Within optPBE-vdW, tungsten-site vanadium in CaWO4 in C2/c, monoclinic (sublattice concentration 1/4) is found to have a net spin magnetisation per cell of 0.999 μB and a largest on-site spin moment of 0.165 μB.

Within DFT (PBEsol), a neutral Cu interstitial in RuGaF6 in R-3 (32-atom cell) is found to have a net spin magnetisation per cell of 3 μB and a largest on-site spin moment of 0.512 μB.

Within DFT (r2SCAN), Ce substituting for Ta in Ta2O5 in Pmmn (12.5% Ce) (remark: doubtful: the moment doesn't fit the electron count, so bands are partly filled on this k-mesh) is found to have a net spin magnetisation per cell of 0.876 μB and a largest on-site spin moment of 0.122 μB.

Nitrogen-site carbon (next to 4 In) in In4GaAlN6 in R3, rhombohedral (sublattice concentration 1/12) was studied in r²SCAN+rVV10, where its net spin magnetisation per cell equals 0.997 μB and its largest on-site spin moment equals 0.404 μB.

Within DFT (r2SCAN), Mn6Co6WGe5 in P-62m, hexagonal (two solute atoms far from each other) (remark: doubtful: the cell, or its vacuum, may be too small for this result) is found to have a net spin magnetisation per cell of 41.64 μB.

Within PBEsol+D3(BJ), Ga substituting for Zn in LiZnCl3 in Cmc21 (1 in 6) is found to have a net spin magnetisation per cell of 1 μB and a largest on-site spin moment of 0.408 μB.

Within TM, As substituting for Se (5-fold site) in BaSe3 in Cmcm (1 in 24) is found to have a net spin magnetisation per cell of 1 μB and a largest on-site spin moment of 0.266 μB.

Within DFT (r2SCAN), Fe substituting for Ni in BaNiGa2 in Cmcm (1 in 8) (remark: doubtful) is found to have a net spin magnetisation per cell of 2.358 μB.

A neutral antimony vacancy in In3As2Sb in P6_3mc, hexagonal (36-site supercell) was studied in BEEF-vdW (remark: doubtful: the moment doesn't fit the electron count, so bands are partly filled on this k-mesh), where its net spin magnetisation per cell equals 0.749 μB and its largest on-site spin moment equals 0.069 μB.

A neutral bromine vacancy (site 2 of 2) in KNaSr2Br6 in R3, rhombohedral (30-site supercell) was studied in WC, where its net spin magnetisation per cell equals 1 μB and its largest on-site spin moment equals 0.032 μB.

Aluminum-site iridium in chalcopyrite AgAlS2 (sublattice concentration 1/8) was studied in PBEsol+SOC (remark: doubtful: the moment doesn't fit the electron count, so bands are partly filled on this k-mesh), where its net spin magnetisation per cell equals 1.841 μB, its largest on-site spin moment equals 0.841 μB and its maximum absolute local orbital moment equals 0.298 μB.

Nitrogen-site germanium (6-fold site) in ZnHfN2 in P3m1, trigonal (sublattice concentration 1/18) was studied in DFT (r2SCAN), where its net spin magnetisation per cell equals 1 μB and its largest on-site spin moment equals 0.253 μB.

Cr substituting for Mn in V3Mn2Fe in P4/mmm (1 in 8) was studied in optPBE-vdW (remark: doubtful), where its net spin magnetisation per cell equals 2.308 μB.

A neutral selenium vacancy (site 2 of 2) in Mo2VSe2Te4 in P3m1, trigonal (36-site supercell) was studied in DFT (r2SCAN), where its net spin magnetisation per cell equals 4.001 μB and its largest on-site spin moment equals 1.285 μB.

The neutral lithium self-interstitial in CsLiZrF6 in P312, trigonal (27-site supercell) was studied in HLE17, where its net spin magnetisation per cell equals 1 μB and its largest on-site spin moment equals 0.763 μB.

Within rVV10, O substituting for F (site 3 of 3) in Ge2SnF8 in C2/m (1 in 24) is found to have a net spin magnetisation per cell of 1 μB.

Si substituting for Al (site 1 of 4) in NiCu5Al4 in P3m1 (25% Si) was studied in mTASK (remark: doubtful), where its net spin magnetisation per cell equals 0.715 μB and its largest on-site spin moment equals 0.722 μB.

Vanadium-site chromium in HfVF6 in Fm-3m, cubic (sublattice concentration 1/4) was studied in SOGGA, where its net spin magnetisation per cell equals 13 μB and its largest on-site spin moment equals 3.663 μB.

P substituting for S (next to 2 Th) in Cs2ThH2S4 in P-1 (1 in 16) was studied in DFT (PBEsol), where its net spin magnetisation per cell equals 1 μB and its largest on-site spin moment equals 0.492 μB.

Silver-site lead (site 3 of 3) in Ag3Cu3P2S8 in P1, triclinic (sublattice concentration 1/6) was studied in PBEsol+D3(BJ), where its net spin magnetisation per cell equals 0.992 μB and its largest on-site spin moment equals 0.135 μB.

A neutral oxygen vacancy (next to 2 Fe and 4 Mg) in Mg6VFeO8 in P4/mmm, tetragonal (32-site supercell) was studied in hybrid DFT (HSE06), where its net spin magnetisation per cell equals 13.99 μB and its largest on-site spin moment equals 3.658 μB.

Within PBEsol+D3(BJ), sulfur-site arsenic (site 2 of 3) in Cd6S5Se in P1, triclinic (sublattice concentration 1/15) (remark: doubtful: the moment doesn't fit the electron count, so bands are partly filled on this k-mesh) is found to have a net spin magnetisation per cell of 0.895 μB and a largest on-site spin moment of 0.168 μB.

A neutral phosphorus vacancy (site 1 of 3) in Al4B3P3As4 in R3m, rhombohedral (56-site supercell) was studied in DFT (PBEsol) (remark: doubtful: the moment doesn't fit the electron count, so bands are partly filled on this k-mesh), where its net spin magnetisation per cell equals 1.828 μB and its largest on-site spin moment equals 0.111 μB.

Within r²SCAN+rVV10, Ge substituting for P in BaFe2P2O8 in R-3 (1 in 8) is found to have a net spin magnetisation per cell of 33 μB.